Simulation summary

r²SCAN predicts that Ta3Mo in P2_1/m has a shortest distance between two atoms of 2.705 Å.